Al₈Mo₃ (C2/m), off-center C on the Mo site, the 2a Mo site, cell with β = 101°
functional: DFT-r2SCAN
remark: not checked against measurements
formation energy relative to that of C's most stable site (extreme Al-rich limit, where a native defect costs no energy): 0.86 eV
formation energy relative to that of C's most stable site (extreme Mo-rich limit, where a native defect costs no energy): 3.64 eV
formation energy relative to that of C's most stable site (chemical potentials midway between their two extremes): 2.25 eV